Calculated properties

At the r2SCAN+rVV10 level, rhombohedral Al4As4CdSe in R3m, no. 160 shows a calculated Kane energy of the transition across the least direct gap of 7.25 eV.